Relaxed structures from a DFT study of Fe on B's site at the As core of the 90° Shockley partial in BAs (F-43m)

They can include metastable forms and reference structures, such as a clean host or a free molecule. Learned potentials proposed many of the starting structures, and made any amorphous part.

The defect in the dipole's cell (As288B287Fe, charge -1, net moment 2 μB), relaxed in r2SCAN:
576
Lattice="16.5858 -16.6472 0.0114 18.557 16.6472 -0.0169 0 0 13.5337" pbc="T T T"
As 17.329 -14.208 0.024
B 19.24 -13.494 0.023
As 13.268 -11.468 0.015
As 19.153 -11.423 0.016
B 15.225 -10.752 0.017
B 21.07 -10.699 0.01
As 9.275 -8.686 0.016
As 15.196 -8.667 0.013
As 21.044 -8.644 0.007
B 17.157 -7.971 0.011
As 17.181 -5.893 0.011
As 22.999 -5.901 0
B 7.257 -5.168 0.01
B 13.263 -5.181 0.007
B 19.146 -5.201 0.007
B 24.946 -5.236 0.016
As 30.679 -3.274 0.019
As 24.998 -3.176 0.022
As 7.194 -3.076 0.003
As 13.343 -3.092 0.008
As 19.233 -3.126 0.006
B 3.221 -2.426 0.025
B 15.357 -2.418 0.008
As 32.402 -0.393 0.009
As 15.574 -0.343 0.021
B 17.559 0.348 0.002
B 0.999 0.352 0.037
As 29.96 2.311 0.017
As 17.785 2.421 0.008
As 6.492 2.491 0.005
As 12.06 2.554 0.023
B 19.77 3.119 0.006
B 31.913 3.097 0.004
B 13.996 3.176 0.008
As 14.072 5.226 0.008
As 19.879 5.195 0.007
As 25.799 5.195 0.047
B 27.814 5.833 0.011
B 16.017 5.897 0.005
B 21.859 5.885 0.011
As 10.251 7.983 -0.009
As 16.054 7.955 0.007
As 21.898 7.969 0.008
B 12.191 8.641 0.013
B 17.994 8.656 0.004
B 23.866 8.669 0.013
As 12.188 10.681 0.03
As 17.982 10.726 0.003
As 23.856 10.761 0.004
B 14.124 11.342 0.009
B 19.917 11.433 0.003
As 19.846 13.508 0.004
B 15.967 14.161 0.003
B 26.938 -2.517 0.114
As 2.998 -0.336 0.067
B 6.746 0.396 0.076
B 25.719 3.121 0.078
B 11.603 0.57 0.296
As 27.289 -0.496 0.47
B 9.951 0.565 0.991
As 9.325 2.542 1.524
B 10.282 -5.126 1.649
As 10.306 -3.008 1.589
As 29.522 -0.585 1.594
B 7.362 5.973 1.641
As 14.402 -14.228 1.71
B 16.329 -13.505 1.712
As 16.232 -11.434 1.707
As 22.04 -11.393 1.692
B 12.244 -10.796 1.706
B 18.169 -10.732 1.705
As 12.231 -8.682 1.699
As 18.137 -8.661 1.702
As 23.933 -8.643 1.676
B 8.285 -7.963 1.711
B 14.207 -7.976 1.706
B 20.08 -7.96 1.699
B 25.876 -7.995 1.693
As 25.88 -5.965 1.701
As 14.229 -5.88 1.705
As 20.1 -5.895 1.698
As 8.291 -5.837 1.697
B 16.213 -5.198 1.704
B 22.051 -5.211 1.693
As 4.248 -3.097 1.719
As 16.297 -3.117 1.706
As 22.124 -3.144 1.693
B 29.725 -2.61 1.711
B 24.077 -2.479 1.707
B 6.204 -2.362 1.73
B 12.388 -2.356 1.681
B 18.289 -2.428 1.697
As 18.483 -0.354 1.689
As 24.257 -0.396 1.678
B 20.484 0.343 1.663
B 33.265 0.336 1.704
B 14.693 0.362 1.723
As 14.894 2.438 1.701
As 20.724 2.415 1.695
As 3.642 2.457 1.708
B 28.845 2.956 1.704
B 16.855 3.122 1.7
B 22.746 3.088 1.702
B 5.518 3.198 1.688
B 11.175 3.307 1.683
As 28.815 5.103 1.695
As 16.959 5.193 1.698
As 22.839 5.182 1.703
As 11.201 5.311 1.691
B 13.138 5.935 1.697
B 18.919 5.891 1.697
B 24.831 5.881 1.738
As 13.159 7.971 1.704
As 18.963 7.966 1.697
As 24.862 7.982 1.715
B 15.095 8.642 1.702
B 20.92 8.668 1.697
As 15.085 10.69 1.706
As 20.911 10.749 1.696
B 17.002 11.41 1.697
B 22.864 11.464 1.698
As 16.937 13.477 1.696
B 18.843 14.197 1.696
As 18.64 16.288 1.709
B 27.81 -5.311 1.752
As 27.811 -3.279 1.793
As 12.729 -0.285 1.766
B 3.972 0.378 1.77
As 26.704 2.331 1.767
As 6.039 -0.263 1.868
B 26.204 0.288 1.977
As 9.847 -0.237 3.027
B 8.348 3.282 3.247
B 9.408 -2.298 3.29
B 23.306 0.308 3.34
B 30.278 0.29 3.332
As 8.329 5.304 3.312
As 17.332 -14.206 3.405
B 19.241 -13.49 3.407
As 13.276 -11.458 3.397
As 19.15 -11.424 3.397
B 15.231 -10.749 3.397
B 21.07 -10.717 3.39
As 9.276 -8.686 3.398
As 15.201 -8.666 3.395
As 21.039 -8.661 3.388
B 11.247 -7.959 3.386
B 17.16 -7.972 3.393
B 22.971 -7.975 3.375
As 17.182 -5.895 3.392
As 22.977 -5.935 3.384
As 11.257 -5.838 3.368
B 24.919 -5.308 3.388
B 13.253 -5.164 3.397
B 19.145 -5.202 3.389
B 7.31 -5.107 3.399
As 24.936 -3.287 3.393
As 30.659 -3.227 3.415
As 13.311 -3.067 3.406
As 19.228 -3.13 3.387
As 7.302 -2.971 3.393
B 3.205 -2.428 3.403
B 15.342 -2.411 3.402
B 21.192 -2.442 3.381
As 21.353 -0.366 3.368
As 32.305 -0.389 3.362
As 2.983 -0.337 3.419
As 15.552 -0.337 3.437
B 17.56 0.349 3.405
B 1.011 0.356 3.399
B 11.789 0.394 3.441
As 17.787 2.421 3.392
As 23.702 2.371 3.413
As 29.961 2.366 3.377
As 12.022 2.481 3.37
As 6.469 2.56 3.394
B 13.97 3.14 3.39
B 19.774 3.117 3.387
B 31.92 3.107 3.378
As 25.828 5.143 3.437
As 14.059 5.206 3.387
As 19.883 5.196 3.387
B 27.831 5.834 3.396
B 16.008 5.883 3.389
B 21.864 5.888 3.39
B 10.248 5.973 3.375
As 16.049 7.944 3.39
As 10.251 7.998 3.385
As 21.907 7.98 3.388
B 12.195 8.64 3.399
B 17.989 8.651 3.388
B 23.881 8.694 3.397
As 12.193 10.672 3.418
As 17.979 10.721 3.387
As 23.884 10.798 3.388
B 14.113 11.369 3.402
B 19.912 11.429 3.386
As 19.839 13.502 3.384
B 15.953 14.172 3.384
B 26.834 -2.584 3.505
B 25.802 3.024 3.475
B 6.929 0.565 3.693
As 26.509 -0.58 3.827
B 8.573 0.56 4.4
As 24.222 -0.554 4.936
As 9.187 2.525 4.925
As 10.294 -3.007 5.04
B 7.369 5.959 5.029
As 14.392 -14.226 5.092
B 16.324 -13.511 5.096
As 16.229 -11.437 5.092
As 22.037 -11.385 5.09
B 12.276 -10.757 5.09
B 18.167 -10.737 5.09
As 12.249 -8.661 5.08
As 18.132 -8.666 5.087
As 23.937 -8.647 5.064
B 8.286 -7.968 5.091
B 14.219 -7.965 5.085
B 20.073 -7.971 5.081
B 25.874 -7.982 5.086
As 25.877 -5.951 5.094
As 14.238 -5.877 5.083
As 20.089 -5.91 5.082
As 8.291 -5.845 5.086
B 27.814 -5.304 5.121
B 16.22 -5.196 5.084
B 22.033 -5.238 5.075
B 10.276 -5.128 5.066
As 22.085 -3.188 5.076
As 4.229 -3.114 5.086
As 16.306 -3.12 5.085
B 24.024 -2.571 5.071
B 29.673 -2.516 5.088
B 6.164 -2.366 5.083
B 12.34 -2.35 5.119
B 18.294 -2.427 5.08
As 18.489 -0.353 5.087
As 29.496 -0.42 5.06
B 20.464 0.348 5.065
B 33.242 0.338 5.056
B 3.856 0.375 5.122
B 14.576 0.368 5.144
As 14.877 2.437 5.09
As 20.718 2.419 5.08
As 3.638 2.463 5.089
B 16.849 3.116 5.081
B 22.734 3.105 5.08
B 28.95 3.078 5.097
B 5.521 3.218 5.09
B 11.125 3.178 5.058
As 11.173 5.238 5.062
As 16.956 5.189 5.08
As 22.836 5.188 5.082
As 28.873 5.167 5.084
B 13.118 5.899 5.079
B 18.917 5.886 5.078
B 24.834 5.871 5.1
As 13.147 7.948 5.086
As 18.962 7.961 5.078
As 24.864 7.977 5.086
B 15.088 8.628 5.08
B 20.917 8.662 5.078
As 15.082 10.68 5.08
As 20.908 10.743 5.075
B 16.999 11.41 5.077
B 22.856 11.456 5.076
As 16.937 13.483 5.074
B 18.848 14.198 5.076
As 18.647 16.291 5.069
As 27.804 -3.273 5.156
As 5.806 -0.283 5.173
As 12.497 -0.261 5.24
As 26.977 2.353 5.165
B 27.544 0.307 5.324
As 8.68 -0.265 6.404
B 9.14 -2.328 6.664
As 21.414 -0.372 6.724
B 23.447 0.311 6.693
B 30.421 0.289 6.728
As 23.731 2.38 6.741
B 8.345 3.26 6.659
As 8.32 5.287 6.716
As 17.33 -14.207 6.791
B 19.241 -13.494 6.791
As 13.28 -11.452 6.786
As 19.152 -11.423 6.783
B 15.233 -10.744 6.786
B 21.069 -10.701 6.778
As 9.278 -8.683 6.785
As 15.2 -8.661 6.781
As 21.041 -8.647 6.775
B 11.253 -7.969 6.77
B 17.16 -7.969 6.78
B 22.978 -7.959 6.759
As 11.271 -5.86 6.751
As 17.18 -5.892 6.779
As 22.991 -5.911 6.769
B 24.937 -5.254 6.785
B 7.258 -5.168 6.777
B 13.264 -5.179 6.775
B 19.144 -5.202 6.775
As 24.971 -3.202 6.793
As 30.656 -3.237 6.761
As 7.195 -3.076 6.77
As 13.344 -3.091 6.775
As 19.227 -3.128 6.775
B 3.223 -2.424 6.791
B 15.357 -2.418 6.775
B 21.197 -2.445 6.765
As 32.369 -0.385 6.753
As 3.003 -0.335 6.832
As 15.573 -0.343 6.789
B 17.556 0.348 6.77
B 1.008 0.354 6.799
B 6.748 0.396 6.844
As 17.782 2.42 6.773
As 29.988 2.361 6.789
As 6.492 2.491 6.772
As 12.059 2.553 6.79
B 25.808 3.028 6.798
B 19.766 3.119 6.767
B 31.932 3.116 6.781
B 13.995 3.176 6.775
As 25.832 5.146 6.778
As 14.072 5.225 6.775
As 19.878 5.194 6.77
B 27.832 5.838 6.773
B 10.247 5.95 6.751
B 16.016 5.895 6.77
B 21.857 5.885 6.77
As 10.251 7.981 6.759
As 16.055 7.951 6.77
As 21.899 7.97 6.77
B 12.192 8.636 6.779
B 17.993 8.655 6.768
B 23.865 8.675 6.771
As 12.188 10.674 6.795
As 17.983 10.725 6.767
As 23.856 10.764 6.767
B 14.113 11.362 6.761
B 19.918 11.433 6.768
As 19.849 13.508 6.768
B 15.954 14.17 6.761
B 26.916 -2.58 6.87
B 11.604 0.569 7.064
As 27.213 -0.581 7.159
B 9.952 0.565 7.759
As 29.509 -0.577 8.328
As 9.325 2.542 8.292
As 23.933 -8.644 8.444
B 10.282 -5.127 8.416
As 10.307 -3.008 8.357
B 12.389 -2.356 8.449
As 24.221 -0.396 8.425
B 20.478 0.343 8.435
B 33.264 0.337 8.442
As 20.723 2.415 8.45
B 22.744 3.09 8.445
B 7.362 5.972 8.409
As 16.937 13.475 8.45
As 14.406 -14.227 8.481
B 16.331 -13.506 8.483
As 16.232 -11.434 8.477
As 22.04 -11.393 8.459
B 12.245 -10.797 8.477
B 18.169 -10.732 8.474
As 12.231 -8.682 8.468
As 18.136 -8.661 8.47
B 8.286 -7.964 8.475
B 14.207 -7.976 8.474
B 20.079 -7.96 8.467
B 25.876 -7.997 8.462
As 25.879 -5.968 8.471
As 14.229 -5.88 8.473
As 20.099 -5.896 8.466
As 8.291 -5.838 8.464
B 27.813 -5.321 8.516
B 16.213 -5.198 8.472
B 22.049 -5.212 8.462
As 4.249 -3.098 8.485
As 16.296 -3.117 8.475
As 22.119 -3.145 8.462
B 29.719 -2.603 8.461
B 24.07 -2.479 8.475
B 6.205 -2.362 8.496
B 18.287 -2.428 8.467
As 18.48 -0.354 8.459
As 12.729 -0.285 8.534
B 3.973 0.378 8.537
B 14.694 0.362 8.492
As 26.696 2.326 8.542
As 14.894 2.438 8.468
As 3.642 2.457 8.475
B 28.849 2.953 8.479
B 16.855 3.122 8.466
B 5.518 3.198 8.455
B 11.175 3.307 8.451
As 28.815 5.1 8.467
As 16.959 5.192 8.463
As 22.838 5.183 8.454
As 11.201 5.311 8.459
B 13.139 5.934 8.464
B 18.919 5.89 8.462
B 24.832 5.877 8.462
As 13.159 7.97 8.471
As 18.963 7.965 8.462
As 24.863 7.98 8.457
B 15.095 8.641 8.459
B 20.92 8.667 8.461
As 15.086 10.688 8.455
As 20.912 10.749 8.461
B 17.003 11.409 8.457
B 22.864 11.464 8.462
B 18.844 14.196 8.455
As 18.64 16.288 8.458
As 27.812 -3.295 8.558
As 6.04 -0.263 8.635
B 26.155 0.285 8.639
As 9.847 -0.237 9.794
B 8.348 3.281 10.014
B 22.974 -7.97 10.142
As 11.256 -5.841 10.137
B 9.407 -2.299 10.057
As 21.363 -0.362 10.137
As 32.33 -0.402 10.096
B 30.307 0.248 10.09
B 23.319 0.316 10.108
As 12.023 2.481 10.138
B 19.776 3.117 10.149
As 8.329 5.303 10.079
B 21.865 5.888 10.15
B 10.248 5.973 10.143
B 14.123 11.348 10.149
As 19.837 13.501 10.148
B 15.964 14.161 10.139
As 17.333 -14.207 10.173
B 19.242 -13.49 10.174
As 13.265 -11.473 10.167
As 19.151 -11.424 10.165
B 15.224 -10.756 10.167
B 21.072 -10.716 10.158
As 9.273 -8.691 10.168
As 15.197 -8.672 10.163
As 21.041 -8.658 10.156
B 11.243 -7.963 10.154
B 17.158 -7.974 10.162
As 17.181 -5.896 10.16
As 22.984 -5.927 10.152
B 24.927 -5.292 10.156
B 13.251 -5.166 10.165
B 19.145 -5.202 10.158
B 7.309 -5.108 10.165
As 24.958 -3.263 10.16
As 30.679 -3.263 10.155
As 13.311 -3.068 10.174
As 19.23 -3.129 10.156
As 7.301 -2.971 10.16
B 3.204 -2.43 10.168
B 15.341 -2.411 10.171
B 21.195 -2.439 10.151
As 2.98 -0.338 10.183
As 15.553 -0.337 10.207
B 17.562 0.349 10.176
B 1.006 0.354 10.159
B 11.789 0.394 10.209
As 29.944 2.323 10.152
As 17.789 2.422 10.158
As 23.669 2.393 10.159
As 6.469 2.56 10.161
B 13.971 3.14 10.157
B 25.709 3.107 10.192
B 31.908 3.091 10.151
As 14.06 5.206 10.155
As 19.884 5.196 10.151
As 25.794 5.185 10.165
B 27.813 5.823 10.16
B 16.009 5.884 10.154
As 16.049 7.946 10.153
As 10.252 7.998 10.154
As 21.907 7.979 10.151
B 12.195 8.64 10.167
B 17.989 8.65 10.153
B 23.882 8.688 10.153
As 12.194 10.672 10.187
As 17.978 10.721 10.151
As 23.884 10.794 10.15
B 19.912 11.427 10.151
B 26.86 -2.555 10.25
As 26.627 -0.51 10.471
B 6.928 0.565 10.46
B 8.571 0.559 11.168
As 24.298 -0.531 11.681
As 9.187 2.525 11.692
As 12.234 -8.679 11.847
As 23.939 -8.644 11.831
B 20.075 -7.968 11.848
As 14.233 -5.884 11.85
As 20.094 -5.906 11.848
B 22.039 -5.228 11.842
B 10.274 -5.129 11.833
As 22.104 -3.175 11.841
As 10.293 -3.008 11.807
B 24.045 -2.543 11.835
B 6.162 -2.367 11.849
B 18.296 -2.427 11.848
As 29.686 -0.607 11.829
B 20.478 0.349 11.837
B 33.242 0.328 11.821
As 20.714 2.422 11.847
B 16.852 3.118 11.848
B 22.72 3.112 11.847
B 11.125 3.178 11.825
As 11.173 5.238 11.829
As 16.958 5.192 11.847
As 22.828 5.195 11.849
B 13.118 5.9 11.847
B 18.92 5.887 11.845
B 7.37 5.962 11.796
As 18.962 7.962 11.845
B 15.089 8.627 11.846
B 20.919 8.66 11.845
As 15.085 10.676 11.845
As 20.906 10.741 11.842
B 17.001 11.407 11.843
B 22.856 11.45 11.842
As 16.939 13.477 11.84
B 18.848 14.196 11.841
As 18.647 16.288 11.831
As 14.388 -14.237 11.858
B 16.321 -13.515 11.863
As 16.226 -11.441 11.859
As 22.038 -11.384 11.857
B 12.247 -10.789 11.857
B 18.165 -10.737 11.857
As 18.132 -8.666 11.854
B 8.282 -7.968 11.858
B 14.209 -7.977 11.852
B 25.875 -7.976 11.852
As 25.882 -5.942 11.861
As 8.289 -5.845 11.853
B 27.814 -5.284 11.889
B 16.217 -5.2 11.851
As 27.82 -3.243 11.922
As 4.228 -3.117 11.852
As 16.306 -3.122 11.852
B 29.747 -2.622 11.853
B 12.339 -2.35 11.887
As 18.497 -0.353 11.857
As 5.803 -0.284 11.939
B 3.851 0.374 11.888
B 14.577 0.369 11.911
As 14.879 2.437 11.857
As 3.638 2.463 11.856
As 26.668 2.489 11.915
B 28.862 2.965 11.86
B 5.521 3.218 11.858
As 28.828 5.11 11.853
B 24.821 5.885 11.865
As 13.147 7.95 11.854
As 24.858 7.983 11.852
As 12.497 -0.261 12.008
Fe 27.814 0.602 12.043
As 8.678 -0.265 13.171
B 9.138 -2.328 13.431
B 8.345 3.26 13.426
B 11.248 -7.972 13.536
B 22.981 -7.953 13.525
As 11.27 -5.862 13.517
B 21.207 -2.44 13.53
As 21.445 -0.368 13.494
B 30.463 0.236 13.519
B 23.502 0.319 13.455
As 23.705 2.401 13.525
As 8.321 5.288 13.482
B 10.247 5.951 13.517
